Simulation summary

PBE gives AlZn2PS2 (R3m) a theoretical bandgap of 1.88 eV.

In experiments on CuSbSe2 (Pnma), the band gap is 1.09 eV. HSE06 predicts that příbramite (CuSbSe2) (Pnma) has a theoretical bandgap of 0.88 eV.

r2SCAN predicts that ZnCa2Si2O7 (P-42_1m) has a theoretical bandgap of 4.73 eV.

PBEsol gives Hg4LaCa (P6/mmm) an average volume per atom of 25.0 Å³/atom.